Simulation summary

hexagonal RbKNaP in No. 186; LDA; bulk modulus K: 20 GPa
tetragonal NiAg₈ in No. 139; EAM (force field); bulk modulus K: 112 GPa